Simulation summary

Crystal; Symmetry; Theory; Remark; Energy of mixing from Au and Pd in the Im-3m structure [meV/atom]
PdAu; Pm-3m; MS2; doubtful: it includes the strain energy of another functional's geometry; -87.94